First-principles data

At the DFT-PBEsol level, a two-dimensional structure of Ge2PBr (biaxially strained in plane by +1%) shows an ionization potential (IP) of 5.5 eV.

According to DFT-PBE, a sheet of SnPbSSe (+0.75% biaxial strain in its plane) (remark: doubtful) has an ionization potential (IP) of 3.9 eV.

According to r²SCAN+rVV10, a sheet of CrBr3 (+0.5% biaxial strain in its plane) has an ionization potential (IP) of 7.0 eV.

According to HSE06@PBE, a two-dimensional structure of Sn2SeTe (biaxially strained in plane by +1%) (remark: doubtful: the k-points may have missed a band edge, or a crossing of bands) has an ionization potential (IP) of 4.6 eV.

According to DFT-HSE06, a two-dimensional structure of WMoSeTe3 (remark: doubtful) has an ionization potential (IP) of 5.3 eV.

At the PBE0@PBE level, a sheet of Al2InGaTeSe3 (remark: doubtful) shows an ionization potential (IP) of 6.5 eV.

According to RPBE, a two-dimensional structure of ZrSnS4 (cell parameters taken from TiSnS4) has an ionization potential (IP) of 6.3 eV.

At the r²SCAN+D3(BJ) level, a two-dimensional structure of In6Se5S (+2% uniaxial strain along the shortest lattice vector) shows an ionization potential (IP) of 6.3 eV.

At the DFT-HSE06 level, a two-dimensional structure of PtPdSe2S2 (biaxially strained in plane by +0.8%) (remark: doubtful: the cell may not be fully relaxed) shows an ionization potential (IP) of 6.2 eV.

According to DFT-PBEsol, a sheet of SnSiSSe3 (remark: doubtful) has an ionization potential (IP) of 5.8 eV.

At the HSE06@PBE level, a two-dimensional structure of W2SnS5Se (remark: doubtful) shows an ionization potential (IP) of 5.8 eV.

According to optB88-vdW, a two-dimensional structure of Ga6TeSe2S3 (+1.6% uniaxial strain along the shortest lattice vector) (remark: doubtful) has an ionization potential (IP) of 6.0 eV.

At the HSEsol level, a two-dimensional structure of ScTeCl (-1% uniaxial strain along the shortest lattice vector) shows an ionization potential (IP) of 7.6 eV.

According to DFT (LDA), a two-dimensional structure of SnGeS2 (uniaxial strain of +1.5% in the sheet plane, transverse to the shortest primitive vector, no Poisson relaxation) has an ionization potential (IP) of 5.2 eV.

According to r²SCAN+SOC, a two-dimensional structure of SnS2 has an ionization potential (IP) of 7.1 eV.

At the DFT-PBE level, a two-dimensional structure of GeSSe (cell parameters taken from SnSSe) (remark: doubtful) shows an ionization potential (IP) of 6.3 eV.